Calculated properties

At the r2SCAN + Boltzmann transport with a constant relaxation time level, Al3Ni [Pnma] (r2SCAN structure, axes c < a < b) (remark: this method missed its lab check on Hall coefficients for a constant mean free path; a component's sign depends on the scattering that is assumed) shows an ordinary RH (B ∥ a, B → 0, 295 K) of 4.04 ×10⁻¹⁰ m³/C, an ordinary RH at 295 K (H ∥ b, low-field limit, negative if electron-like) of -2.63 ×10⁻¹⁰ m³/C, a low-field ordinary RH (295 K, H ∥ c) of 0.486 ×10⁻¹⁰ m³/C and an ordinary Hall effect (OHE) coefficient averaged over orientations at 295 K (weak field, negative for electrons) of 0.634 ×10⁻¹⁰ m³/C.

According to HSE06 + Boltzmann transport with a constant relaxation time, orthorhombic Pd2As [Cmc2_1, No. 36] (after r2SCAN structural relaxation, unit cell with a < c < b) (remark: the same calculation in r2SCAN missed its lab check on Hall coefficients for a constant mean free path) has an ordinary RH (B ∥ a, B → 0, 295 K) of -14.0 ×10⁻¹⁰ m³/C, an ordinary RH at 295 K (H ∥ b, low-field limit, negative if electron-like) of 1.81 ×10⁻¹⁰ m³/C, a low-field ordinary RH (295 K, H ∥ c) of 1.29 ×10⁻¹⁰ m³/C and an ordinary Hall effect (OHE) coefficient averaged over orientations at 295 K (weak field, negative for electrons) of -3.63 ×10⁻¹⁰ m³/C.

According to HSE06 + Boltzmann transport with a constant mean free path, rhombohedral Ni2AuSn4 [R-3m, No. 166] (crystal structure from r2SCAN) (remark: the same calculation in r2SCAN missed its lab check; the mean Hall coefficient's sign depends on the scattering that is assumed; so anisotropic that a polycrystal's value can lie far from the mean) has an ordinary RH (B ∥ a, B → 0, 295 K) of -0.370 ×10⁻¹⁰ m³/C, a low-field ordinary RH (295 K, H ∥ c) of 0.627 ×10⁻¹⁰ m³/C and an ordinary Hall effect (OHE) coefficient averaged over orientations at 295 K (weak field, negative for electrons) of -0.037 ×10⁻¹⁰ m³/C.

According to LAK + Boltzmann transport with a constant relaxation time, Heusler LuCu2In [Fm-3m, No. 225] (crystal structure from r2SCAN) (remark: the same calculation in r2SCAN missed its lab check on Hall coefficients for a constant mean free path; the mean Hall coefficient's sign depends on the scattering that is assumed) has an ordinary Hall effect (OHE) coefficient at 295 K (weak field, negative for electrons) of -0.038 ×10⁻¹⁰ m³/C.

According to PBEsol + Boltzmann transport with a constant relaxation time, orthorhombic Mo2BC (molybdenum boron carbide) [Cmcm, No. 63] (structure optimized with r2SCAN, axes chosen so that b > a > c) (remark: the same calculation in r2SCAN missed its lab check on Hall coefficients for a constant mean free path; the lattice has imaginary phonons at 295 K in one or more functionals; so anisotropic that a polycrystal's value can lie far from the mean) has an ordinary RH (B ∥ a, B → 0, 295 K) of -1.81 ×10⁻¹⁰ m³/C, an ordinary RH at 295 K (H ∥ b, low-field limit, negative if electron-like) of -1.36 ×10⁻¹⁰ m³/C, a low-field ordinary RH (295 K, H ∥ c) of -2.42 ×10⁻¹⁰ m³/C and an ordinary Hall effect (OHE) coefficient averaged over orientations at 295 K (weak field, negative for electrons) of -1.86 ×10⁻¹⁰ m³/C.

According to r2SCAN + spin-orbit coupling + Boltzmann transport with a constant mean free path, monoclinic Mo2SbS2 [P2_1/m, No. 11] (r2SCAN-optimized geometry with lattice parameters b < a < c) (remark: the same calculation in r2SCAN missed its lab check; so anisotropic that a polycrystal's value can lie far from the mean) has an ordinary Hall effect (OHE) coefficient averaged over orientations at 295 K (weak field, negative for electrons) of 4.27 ×10⁻¹⁰ m³/C.

At the r2SCAN + spin-orbit coupling + Boltzmann transport with a constant mean free path level, hexagonal HfPdGa [P-62c, No. 190] (crystal structure from r2SCAN) (remark: the same calculation in r2SCAN missed its lab check; so anisotropic that a polycrystal's value can lie far from the mean) shows an ordinary RH (B ∥ a, B → 0, 295 K) of -3.55 ×10⁻¹⁰ m³/C, a low-field ordinary RH (295 K, H ∥ c) of -13.8 ×10⁻¹⁰ m³/C and an ordinary Hall effect (OHE) coefficient averaged over orientations at 295 K (weak field, negative for electrons) of -6.98 ×10⁻¹⁰ m³/C.

At the PBEsol + Boltzmann transport with a constant mean free path level, tetragonal Nb3Ru5B2 [P4/mbm, No. 127] (crystal structure from r2SCAN) (remark: the same calculation in r2SCAN missed its lab check; so anisotropic that a polycrystal's value can lie far from the mean) shows an ordinary RH (B ∥ a, B → 0, 295 K) of 6.08 ×10⁻¹⁰ m³/C, a low-field ordinary RH (295 K, H ∥ c) of 62.3 ×10⁻¹⁰ m³/C and an ordinary Hall effect (OHE) coefficient averaged over orientations at 295 K (weak field, negative for electrons) of 24.8 ×10⁻¹⁰ m³/C.

At the LAK + Boltzmann transport with a constant mean free path level, LaPd2As2 [I4/mmm] (r2SCAN structure) (remark: the same calculation in r2SCAN missed its lab check) shows an ordinary RH (B ∥ a, B → 0, 295 K) of 4.02 ×10⁻¹⁰ m³/C, a low-field ordinary RH (295 K, H ∥ c) of 2.26 ×10⁻¹⁰ m³/C and an ordinary Hall effect (OHE) coefficient averaged over orientations at 295 K (weak field, negative for electrons) of 3.43 ×10⁻¹⁰ m³/C.

According to LAK + Boltzmann transport with a constant relaxation time, orthorhombic LaPd2Ga [Pnma, No. 62] (r2SCAN-optimized geometry, lattice parameters a > b > c) (remark: the same calculation in r2SCAN missed its lab check on Hall coefficients for a constant mean free path; a component's sign depends on the scattering that is assumed) has an ordinary RH (B ∥ a, B → 0, 295 K) of 5.17 ×10⁻¹⁰ m³/C, an ordinary RH at 295 K (H ∥ b, low-field limit, negative if electron-like) of 2.10 ×10⁻¹⁰ m³/C, a low-field ordinary RH (295 K, H ∥ c) of 4.89 ×10⁻¹⁰ m³/C and an ordinary Hall effect (OHE) coefficient averaged over orientations at 295 K (weak field, negative for electrons) of 4.05 ×10⁻¹⁰ m³/C.

At the r2SCAN + spin-orbit coupling + Boltzmann transport with a constant relaxation time level, tetragonal LuRh4B4 [P4_2/nmc, No. 137] (crystal structure from r2SCAN) (remark: the same calculation in r2SCAN missed its lab check on Hall coefficients for a constant mean free path) shows an ordinary RH (B ∥ a, B → 0, 295 K) of -0.764 ×10⁻¹⁰ m³/C, a low-field ordinary RH (295 K, H ∥ c) of -2.66 ×10⁻¹⁰ m³/C and an ordinary Hall effect (OHE) coefficient averaged over orientations at 295 K (weak field, negative for electrons) of -1.40 ×10⁻¹⁰ m³/C.

At the PBEsol + Boltzmann transport with a constant relaxation time level, hexagonal NaTl (sodium thallide) [P6_3/mmc, No. 194] (crystal structure from r2SCAN) (remark: the same calculation in r2SCAN missed its lab check on Hall coefficients for a constant mean free path; so anisotropic that a polycrystal's value can lie far from the mean) shows an ordinary RH (B ∥ a, B → 0, 295 K) of -51.9 ×10⁻¹⁰ m³/C, a low-field ordinary RH (295 K, H ∥ c) of -11.1 ×10⁻¹⁰ m³/C and an ordinary Hall effect (OHE) coefficient averaged over orientations at 295 K (weak field, negative for electrons) of -38.3 ×10⁻¹⁰ m³/C.